Simulation summary

[a mean-field microkinetic model on optB88-vdW//rev-vdW-DF2 (worse than guessing on published processes)] thermal ALD of TiAl on Al-terminated γ-TiAl(110) from Ti(C6H6)2, then Al(CH3CH(CH2)CH3)3, doses: 10 Pa for 2 s then 100 Pa for 10 s, with 5 s purges (remark: this model missed its lab check; the model has no sink for the precursor's carbon, so any that stays limits growth; saturation is unsure, as dense layers rebuild the surface; no growth of TiAl, with solid TiC favoured; that may be false, as this functional puts deposition too far uphill; the co-reactant alone keeps depositing its own metal; not yet steady; the lack of growth may be false, as a ligand can't leave in the model): net growth per cycle (GPC) of Al at 200 °C = 0.024 atoms/nm², net growth per cycle (GPC) of Ti at 200 °C = 0.00 atoms/nm²
[r2SCAN+rVV10] Ge(100)-(2×1) with the dangling bond of each dimer atom saturated by H, band of the torsion of CH3 bonded to N (4 modes per cell) at the reacting site after the step Ge-H* + Hf(NEtMe)4 → Ge-Hf(NEtMe)3* + HNEtMe, 1.3 nm² per periodic cell (remark: the product may have lower forms): minimum harmonic wavenumber among the band's modes = 304 cm⁻¹, ω_harm (highest mode of the band) = 354 cm⁻¹, harmonic wavenumber for polarization perpendicular to the surface = 318 cm⁻¹, harmonic wavenumber for an electric field parallel to the surface = 310 cm⁻¹
[transition-state theory with Eckart tunneling on PW6B95-D3(BJ)//ωB97X-D3(BJ)] MoO2F + CH3F abstraction channel of the gas-phase MoO2F2 + CH3 reaction (remark: not checked against measurements): log₁₀[k_∞(100 °C)/(cm³ molec⁻¹ s⁻¹)] = -24.8, log₁₀[k_∞(200 °C)/(cm³ molec⁻¹ s⁻¹)] = -22.2, log₁₀[k_∞(300 °C)/(cm³ molec⁻¹ s⁻¹)] = -20.6, log₁₀[k_∞(400 °C)/(cm³ molec⁻¹ s⁻¹)] = -19.4
[r2SCAN+rVV10] bare W(110), reaction Ta(NMe2)5 → Ta(NMe2)4* + NMe2* (Ta(NMe2)5 = pentakis(dimethylamido)tantalum) at a full inhibitor layer of (dimethylamino)trimethylsilane (bound by SiMe3(NMe2) → SiC5H14N* + ½ H2; 2.0 per nm²), 1.48 nm² cell (remark: not checked against measurements; a product has no bond to the surface, and might desorb; the inhibitors move aside, over an unknown barrier): reaction energy from the separated reactants to the adsorbed products = 0.60 eV
[harmonic transition-state theory on rev-vdW-DF2] CoCl2* → CoCl* + Cl* on Co/Si-terminated CoSi(100) (remark: this method missed its lab check on barriers): log10 of the forward rate coefficient in s⁻¹ at 200 °C = 6.1, log10 of the forward rate coefficient in s⁻¹ at 300 °C = 7.3, log10 of the forward rate coefficient in s⁻¹ at 400 °C = 8.1, log10 of the reverse rate constant in s⁻¹ at 300 °C, per site at unit coverages = 10.9, log10 of the reactive sticking coefficient at 300 °C = 0.0
[transition-state theory on r2SCAN+rVV10] bare Cu(111), tetrakis(dimethylamido)hafnium adsorbed on a full inhibitor layer of butyl(dimethylamino)dimethylsilane (bound by SiMe2(nBu)(NMe2) → SiC8H20N* + ½ H2; 1.3 per nm²), less one molecule per cell,, 1.48 nm² cell, gas at 10 Pa (remark: not checked against measurements; with estimated vibrations): log₁₀ of the equilibrium fractional surface coverage of the undissociated molecule at 250 °C, reactions excluded = -4.9
[PBEsol+SOC + Boltzmann transport] I4/mmm Pt2Si(112) with one adsorbed Cl atom per cell, 137 Å² surface cell (remark: the same calculation in r2SCAN missed its lab check on pure metals): diffuse scattering fraction 1 - p (0 for specular scattering) = 0.871, resistivity size-effect coefficient per surface, Δρ × t, thick-film limit, average over current directions = 27.13 μΩ cm nm, Δρ·d per surface, thick-film limit, I ∥ [11-1] = 23.42 μΩ cm nm, Δρ·d per surface, thick-film limit, I ∥ [1-10] = 30.86 μΩ cm nm, cross section for diffuse scattering per defect = 7.9 Å², defect-induced increase in the resistivity-thickness product, scaled to a defect density of 1 nm⁻² = 2.47 μΩ cm nm
[r2SCAN meta-GGA] Mo(110)/a-SiO2/Mo(110) sandwich structure with 1.8 additional oxygen atoms per square nanometre, the stack's interface 2 (remark: one small model of the interface; the same calculation in HSE06 failed its lab check): oxide conduction band minimum relative to the Fermi level = 2.56 eV
[optB88-vdW//rev-vdW-DF2] Al(CH3CH(CH2)CH3)I adsorbed on Al-terminated Al3Ti(110) (remark: the same calculation in rev-vdW-DF2 missed its lab check; some starts fell apart, so it may be short-lived): formation energy relative to Al(s), CH4(g), HI(g) and H2(g) = -0.09 eV
[harmonic transition-state theory on rev-vdW-DF2] reaction Ta(Cp)* → Ta* + (Cp)* on Si-terminated TaSi2(10-12) (remark: this method missed its lab check on barriers; the saddle has no imaginary mode on a rigid slab; DFT didn't follow the whole path): log10 of the forward rate coefficient in s⁻¹ at 200 °C = -13.6, log10 of the forward rate coefficient in s⁻¹ at 300 °C = -8.9, log10 of the forward rate coefficient in s⁻¹ at 400 °C = -5.6
[scalar-relativistic LDA] isolated system of one neutral chromium atom and one neutral molybdenum atom, lowest-energy state found, with respect to the isolated atoms (remark: not checked against measurements): interaction energy ΔE_int at 1.2 Å = 25.64 eV, interaction energy ΔE_int at 1.3 Å = 11.29 eV, interaction energy ΔE_int at 1.4 Å = 3.018 eV, interaction energy ΔE_int at 1.5 Å = -1.449 eV, interaction energy ΔE_int at 1.6 Å = -3.586 eV, interaction energy ΔE_int at 1.8 Å = -4.337 eV
[ωB97M-V/SMD//B3LYP-D4] wet chemical oxidation of the Ge-Si bond in SiGe (cluster model GeF3-SiH3) by aqueous H2O2, 1 M etchant, +3 explicit H2O, multi-step oxidation (remark: this method missed its lab check): ΔE_el(separated reactants → reactant complex) = -34.5 kJ/mol, electronic energy of the intermediate relative to the separated reactants (with the bond broken and nothing in its place) = -119.2 kJ/mol, electronic energy of the second transition state relative to the separated reactants (Ge-O forms, O-O breaks and H transfer) = -41.3 kJ/mol, electronic energy ΔE of the product complex referenced to the free reactants = -515.8 kJ/mol
[r2SCAN meta-GGA] B2 NiAl [Pm-3m], Mg on Al's site (remark: not checked against measurements): isotropic elastic dipole (positive for lattice expansion) = 3.5 eV
[r2SCAN-D4//PBE0-D3(BJ)] gas-phase reaction GaMe2(OtBu) → GaMe2(OH) + Me2C=CH2 (remark: not checked against measurements): enthalpy of activation, ΔH‡, at T = 298 K for one step = 228.0 kJ/mol
[r2SCAN-D4//ωB97X-D3(BJ)] gas-phase dissociative electron attachment e⁻ + S(OH)(OiPr) → S(OH) + OiPr⁻ (remark: not checked against measurements): thermodynamic threshold (T = 0 K) = 0.96 eV
[collision-limit rate theory on ωB97M-V//ωB97X-D3(BJ)] homogeneous gas reaction in which NbI5 and BH3 swap ligands to yield NbHI4 and BH2I (remark: not checked against measurements; no saddle was found, and the real rate may be far lower; one step's saddle wasn't found in DFT): upper limit to log₁₀ k at 100 °C (high-pressure limit, k in cm³ molecule⁻¹ s⁻¹) = -9.2, upper limit to log₁₀ k at 200 °C (high-pressure limit, k in cm³ molecule⁻¹ s⁻¹) = -9.2, upper limit to log₁₀ k at 300 °C (high-pressure limit, k in cm³ molecule⁻¹ s⁻¹) = -9.1, upper limit to log₁₀ k at 400 °C (high-pressure limit, k in cm³ molecule⁻¹ s⁻¹) = -9.1